Computed values

HISS gives AgCuCdSnSeS<sub>3</sub> (P1) (under biaxial strain of +3% in the (010) plane, other dimensions fixed) a theoretical E<sub>g</sub> (direct) of 1.607 eV, a strain-induced change in total energy of 16.63 meV per atom and an average of the two in-plane principal stresses (tension taken as positive) of 3.514 GPa. DFT-PBEsol predicts that In<sub>2</sub>ScAlAs<sub>4</sub> (R3m) (in the unit cell of In<sub>2</sub>GaAlAs<sub>4</sub>) (remark: without LO-TO splitting) has a highest Γ-point phonon frequency of 369 cm⁻¹. DFT-HSE06 predicts that aluminum phosphate (Cmmm) (remark: doubtful: it includes the strain energy of another functional's geometry) has a formation energy from the elements of -2.5 eV/atom. Measurements on AlPO4 (phase not stated) find a formation enthalpy of -1733.8 kJ/mol, or -2.9949 eV/atom (single crystal, 298 K). DFT-HSE06 gives MgY<sub>3</sub>C (Pm-3m) a N(E) within ~0.2 eV of E<sub>F</sub> of 0.940 states/eV per atom.